Calculated properties

clean Pt(111) compared with amorphous SiO2 with an OH density of 4.1 nm⁻², initial uptake of HfCl4 after the inhibitor 3-hexyne (100 Pa; a layer with a one-molecule gap in each cell wherever it stays), under 10 Pa of precursor by transition-state theory on r2SCAN+rVV10 (no better than guessing on published processes) (remark: this method missed its lab check on sticking probabilities; first steps on ideal surfaces, not a film's selectivity; one patch of a glass that a learned potential made; the slab has a lower form; this approach missed its lab check on selectivity; uptake on Pt(111) may be too low) => decadic logarithm of the uptake rate ratio r(Pt(111))/r(SiO2) at 150 °C 0.0